compound  symmetry  theory  result
NdPaN2Se  #58  r2SCAN  shear modulus 63 GPa; E-modulus 160 GPa
Ga-doped Ge with a doping level of 10^18.3 cm⁻³ and a growth temperature of 575 °C  -  Ours   (r2SCAN)  common logarithm of the number of holes per cubic centimeter 18.43; supersaturation (μ − μ_sat) -0.883 eV
ScGa6AlO12  R3  HSE06  calculated electronic band gap 5.12 eV
ZnSe, doped with 10^18 cm⁻³ Li, grown at 600 °C with anion share 1  -  VASP (PBEsol with hybrid band edges)  common logarithm of the number of holes per cubic centimeter 15.42; base-10 logarithm of the compensating charge per cubic centimeter 17.68; supersaturation (μ − μ_sat) -0.252 eV